strontium nickel gallium oxide (Sr<sub>6</sub>Ni<sub>4</sub>Ga<sub>2</sub>O<sub>17</sub>) in P-1, No. 2
functional: r2SCAN+U
D<sub>calc</sub>: 5.54 g cm⁻³
decomposition energy (negative if stable): 40 meV/atom

LaAcPtGe in Amm2
functional: r²SCAN
D<sub>calc</sub>: 9.44 g cm⁻³
decomposition energy (negative if stable): 56 meV/atom
atomization energy per atom: 5.32 eV atom⁻¹
density of states at the Fermi level: 0.37 per eV per atom

SbIO<sub>6</sub> in R-3, No. 148
functional: r2SCAN+rVV10
D<sub>calc</sub>: 6.26 g cm⁻³
atomization energy per atom: 3.43 eV atom⁻¹

Hf<sub>2</sub>IrPt<sub>4</sub>Au intermetallic in P-62m, No. 189
functional: r²SCAN
D<sub>calc</sub>: 19.51 g cm⁻³
atomization energy per atom: 6.69 eV atom⁻¹
density of states at the Fermi level: 0.282 per eV per atom

lanthanum rhodium silicide (LaRh<sub>6</sub>Si<sub>4</sub>) in P-6m2, No. 187
functional: r²SCAN
D<sub>calc</sub>: 8.88 g cm⁻³
decomposition energy (negative if stable): -26 meV/atom
atomization energy per atom: 6.03 eV atom⁻¹
density of states at the Fermi level: 0.34 per eV per atom

Co<sub>2</sub>NiAl<sub>3</sub> intermetallic in P-3m1, No. 164
functional: r²SCAN
D<sub>calc</sub>: 6.15 g cm⁻³
decomposition energy (negative if stable): 4 meV/atom
atomization energy per atom: 4.73 eV atom⁻¹
density of states at the Fermi level: 0.28 per eV per atom

CsI2Br in Pnma
functional: r2SCAN+rVV10
D<sub>calc</sub>: 4.55 g cm⁻³
decomposition energy (negative if stable): -16 meV/atom
atomization energy per atom: 2.35 eV atom⁻¹

Sr<sub>2</sub>TiGeO<sub>6</sub> in Fm-3m, No. 225
functional: r²SCAN
D<sub>calc</sub>: 5.69 g cm⁻³
decomposition energy (negative if stable): 9 meV/atom
atomization energy per atom: 5.90 eV atom⁻¹

defect chalcopyrite zinc indium selenide
functional: r²SCAN
D<sub>calc</sub>: 5.28 g cm⁻³
decomposition energy (negative if stable): -20 meV/atom
atomization energy per atom: 3.10 eV atom⁻¹
measured: density 5.44 g/cm³ (defect chalcopyrite)

LiBC in P63/mmc
functional: r²SCAN
D<sub>calc</sub>: 2.17 g cm⁻³
atomization energy per atom: 5.58 eV atom⁻¹

tungsten aluminum boride (W<sub>2</sub>AlB<sub>4</sub>) in Immm, No. 71
functional: r²SCAN
D<sub>calc</sub>: 10.98 g cm⁻³
decomposition energy (negative if stable): 145 meV/atom
atomization energy per atom: 6.51 eV atom⁻¹
density of states at the Fermi level: 0.20 per eV per atom

UCu<sub>4</sub>Au intermetallic in F-43m, No. 216
functional: r²SCAN
D<sub>calc</sub>: 12.64 g cm⁻³
decomposition energy (negative if stable): -15 meV/atom
atomization energy per atom: 4.21 eV atom⁻¹
density of states at the Fermi level: 0.58 per eV per atom

thorium palladium germanide (ThPd<sub>2</sub>Ge<sub>2</sub>) in I4/mmm, No. 139
functional: r²SCAN
D<sub>calc</sub>: 10.35 g cm⁻³
decomposition energy (negative if stable): -49 meV/atom
atomization energy per atom: 5.22 eV atom⁻¹
density of states at the Fermi level: 0.42 per eV per atom

strontium gold germanide (SrAu<sub>3</sub>Ge) in P4/nmm, No. 129
functional: PBE
D<sub>calc</sub>: 10.93 g cm⁻³
decomposition energy (negative if stable): -18 meV/atom
atomization energy per atom: 3.42 eV atom⁻¹
density of states at the Fermi level: 0.44 per eV per atom

silver magnesium indium telluride (AgMg<sub>2</sub>InTe<sub>4</sub>) in I-4, No. 82
functional: r²SCAN
D<sub>calc</sub>: 4.78 g cm⁻³
decomposition energy (negative if stable): 12 meV/atom
atomization energy per atom: 2.93 eV atom⁻¹

Y<sub>2</sub>PaPO<sub>4</sub> in R-3m, No. 166
functional: r²SCAN
D<sub>calc</sub>: 6.78 g cm⁻³
decomposition energy (negative if stable): 27 meV/atom
atomization energy per atom: 7.11 eV atom⁻¹

Ru2AuAl3 in P-3m1
functional: r²SCAN
D<sub>calc</sub>: 9.61 g cm⁻³
decomposition energy (negative if stable): 64 meV/atom
atomization energy per atom: 5.10 eV atom⁻¹
density of states at the Fermi level: 0.27 per eV per atom

RbPbBr3 in Cmcm
functional: r2SCAN+rVV10
D<sub>calc</sub>: 5.00 g cm⁻³
decomposition energy (negative if stable): 8 meV/atom
atomization energy per atom: 3.13 eV atom⁻¹

potassium lead fluoride (KPbF<sub>3</sub>) in R3c, No. 161
functional: r²SCAN
D<sub>calc</sub>: 5.24 g cm⁻³
decomposition energy (negative if stable): 9 meV/atom
atomization energy per atom: 3.94 eV atom⁻¹

Rh₃PrB₂ in P6/mmm
functional: r²SCAN
D<sub>calc</sub>: 9.62 g cm⁻³
decomposition energy (negative if stable): 19 meV/atom
density of states at the Fermi level: 0.43 per eV per atom

calcium lanthanum hydride (CaLa<sub>3</sub>H<sub>11</sub>) in R3m, No. 160
functional: r²SCAN
D<sub>calc</sub>: 4.39 g cm⁻³
decomposition energy (negative if stable): 6 meV/atom
atomization energy per atom: 3.32 eV atom⁻¹

cubic perovskite caesium magnesium chloride
functional: r2SCAN+rVV10
D<sub>calc</sub>: 3.42 g cm⁻³
decomposition energy (negative if stable): 13 meV/atom
atomization energy per atom: 3.64 eV atom⁻¹
measured: CsMgCl3 (hexagonal, CsNiCl3 type, P63/mmc): density 3.07 g/cm³ (single crystal, directly measured density)

rock-salt PbTe in Fm-3m
functional: r2SCAN+rVV10
D<sub>calc</sub>: 8.13 g cm⁻³
atomization energy per atom: 3.29 eV atom⁻¹
measured: density 8.16 g/cm³ (300 K), cohesive energy 465 kJ/mol (heats of formation)

B2 YMg in Pm-3m
functional: r²SCAN
D<sub>calc</sub>: 3.39 g cm⁻³
decomposition energy (negative if stable): -25 meV/atom
atomization energy per atom: 3.03 eV atom⁻¹
density of states at the Fermi level: 1.20 per eV per atom

GeO in Pca21
functional: vdW-DF3-opt2
D<sub>calc</sub>: 4.51 g cm⁻³
decomposition energy (negative if stable): 43 meV/atom

Pr<sub>2</sub>Sm<sub>2</sub>O<sub>4</sub>Se<sub>3</sub> in Amm2, No. 38
functional: HSE06
D<sub>calc</sub>: 6.72 g cm⁻³
decomposition energy (negative if stable): 7 meV/atom

actinium copper silicide (AcCuSi) in P-6m2, No. 187
functional: r²SCAN
D<sub>calc</sub>: 7.60 g cm⁻³
decomposition energy (negative if stable): 8 meV/atom
atomization energy per atom: 4.62 eV atom⁻¹
density of states at the Fermi level: 0.44 per eV per atom

Er<sub>4</sub>Ni<sub>2</sub>CdSn intermetallic in I4/mcm, No. 140
functional: r²SCAN
D<sub>calc</sub>: 9.12 g cm⁻³
decomposition energy (negative if stable): 33 meV/atom
density of states at the Fermi level: 0.87 per eV per atom

ThTeClF in P21/m
functional: r2SCAN+D4
D<sub>calc</sub>: 6.98 g cm⁻³

CsAl7 in R-3m
functional: PBE
D<sub>calc</sub>: 2.66 g cm⁻³
decomposition energy (negative if stable): 79 meV/atom
atomization energy per atom: 3.01 eV atom⁻¹
density of states at the Fermi level: 0.11 per eV per atom

nickel aluminum silicide (Ni<sub>5</sub>Al<sub>3</sub>Si<sub>7</sub>) in C2, No. 5
functional: r²SCAN
D<sub>calc</sub>: 4.74 g cm⁻³
decomposition energy (negative if stable): -13 meV/atom
atomization energy per atom: 4.94 eV atom⁻¹
density of states at the Fermi level: 0.18 per eV per atom

NaLuF<sub>4</sub> (sodium lutetium tetrafluoride) in P4/mmm, No. 123
functional: r²SCAN
D<sub>calc</sub>: 6.00 g cm⁻³
decomposition energy (negative if stable): 20 meV/atom
atomization energy per atom: 5.40 eV atom⁻¹